{"compound": "Mg2SiGePAs3", "space_group": "P1, no. 1", "method": "HSE", "average distance d_avg from Ge to the 4 nearest atoms [angstrom]": 2.409}
{"compound": "Mg2CdSe3", "space_group": "Cc", "system": "(010) surface, 6.3 Å film", "method": "N12-SX", "calculated bandgap [eV]": 3.24}
{"compound": "Hf3GaN2", "space_group": "P63/mmc", "system": "Si substituting for Ga, 25% Si", "method": "optB88-vdW", "DOS within ~0.4 eV of E_F [states/eV per atom]": 0.343}
{"compound": "Ca3Mg2In3", "space_group": "Immm", "method": "PET-OMat-S (machine-learned potential)", "bulk modulus [GPa]": 33}
{"compound": "TiCo3", "space_group": "I4/mmm", "system": "(100) surface, 7.1 Å film", "method": "TASK", "remark": "doubtful", "magnetic moment per atom [μB/atom]": 0.84}
{"compound": "Zr4IrPt", "space_group": "P4/mcc", "system": "(101) surface, 8.4 Å film", "method": "PET-MAD-S 1.6 (machine-learned potential)", "surface energy [J m⁻²]": 1.81}
{"compound": "TiRu5Al4", "space_group": "P4/mmm", "system": "(110) surface, 6.4 Å film", "method": "HSE", "work function [eV]": 4.76}
{"compound": "YVN2", "space_group": "P63/mmc", "system": "(11-20) surface, 4.6 Å film", "method": "r²SCAN", "surface energy [J m⁻²]": 1.95}